Compound  Symmetry  Case  Functional  Remark  Result
SnCu2Au2(100) surface  P4/mbm  3.5 Å film  HSE06 hybrid DFT  doubtful  N(E) within ~0.2 eV of EF 0.213 states/eV per atom
NiIrSe4  C2/m  free-standing 2D crystal, 1 layer  rVV10  -  N(E) within ~0.2 eV of EF 0.665 states/eV per atom
Ga4Ti2La(101) surface  I4/mmm  12.7 Å film  r²SCAN+SOC  -  N(E) within ~0.2 eV of EF 0.851 states/eV per atom
VCrIrSi  F-43m  (110) surface, 8.2 Å film  r2SCAN meta-GGA  doubtful  N(E) within ~0.2 eV of EF 0.650 states/eV per atom; near-EF spin polarization -49.89 %; max. atomic spin moment ms 3.142 Bohr magnetons
ε-InAu3  -  -  r2SCAN meta-GGA  -  N(E) within ~0.2 eV of EF 0.292 states/eV per atom
WTa2Si2(100) surface  P4/mbm  13.1 Å film  r2SCAN meta-GGA  -  N(E) within ~0.2 eV of EF 0.381 states/eV per atom
TiSTe  R-3m  free-standing 2D crystal, 3 layers  DFT-LDA  -  N(E) within ~0.2 eV of EF 0.489 states/eV per atom
Ga3PtSr(100) surface  Cmcm  6.3 Å film  HSE06 hybrid DFT  -  N(E) within ~0.2 eV of EF 0.380 states/eV per atom
AlAu2La2(100) surface  P4/mbm  11.8 Å film  r2SCAN meta-GGA  -  N(E) within ~0.2 eV of EF 0.659 states/eV per atom
GaAu4Hf  -  thin (100)-oriented layer, about 7 Å thick ({110} on the underlying tetragonal axes), with Ni for the outermost Au  DFT (PBEsol)  doubtful  N(E) within ~0.2 eV of EF 0.705 states/eV per atom
In2Y3La  -  thin (110)-oriented layer, about 9 Å thick ({10-10} on the underlying hexagonal axes)  MS-PBEl  -  N(E) within ~0.2 eV of EF 0.898 states/eV per atom
InTi2(010) surface  Cmcm  14.4 Å film  r²SCAN+SOC  -  N(E) within ~0.2 eV of EF 1.161 states/eV per atom
RhTi2(001) surface  I4/mmm  14.5 Å film  HSE06 hybrid DFT  -  N(E) within ~0.2 eV of EF 0.803 states/eV per atom
NiSc2As(010) surface  Amm2  5.5 Å film  r²SCAN+rVV10  -  N(E) within ~0.2 eV of EF 0.984 states/eV per atom
In9Rh2(001) surface  P21/c  14.5 Å film  BEEF-vdW  -  N(E) within ~0.2 eV of EF 0.379 states/eV per atom
GaCoMo  I4mm  -  vdW-DF2  -  N(E) within ~0.2 eV of EF 0.647 states/eV per atom; Fermi velocity averaged over the Fermi surface 2.903 10⁵ m/s; near-EF spin polarization 29.18 %; max. atomic spin moment ms 0.334 Bohr magnetons